Simulation summary

1. MnGa [R-3m, #166], evaluated at temperature T = 300 K: r2SCAN median mean free path of heat-carrying phonons 22 nm, thermal-conductivity-weighted median phonon group velocity 2.5 km s⁻¹, median lifetime of heat-carrying phonons 6.7 ps
2. MgHgS2 [Pmc21], at 300 K: r2SCAN median mean free path of heat-carrying phonons 8.7 nm, thermal-conductivity-weighted median phonon group velocity 1.8 km s⁻¹, median lifetime of heat-carrying phonons 4.2 ps
3. CrWO4 [Cmmm, #65], evaluated at temperature T = 600 K: r2SCAN+U median mean free path of heat-carrying phonons 27 nm, thermal-conductivity-weighted median phonon group velocity 3.7 km s⁻¹, median lifetime of heat-carrying phonons 6.8 ps
4. AgGeF6 [P-1, #2], evaluated at temperature T = 300 K: r2SCAN median mean free path of heat-carrying phonons 12 nm, thermal-conductivity-weighted median phonon group velocity 2.4 km s⁻¹, median lifetime of heat-carrying phonons 4.9 ps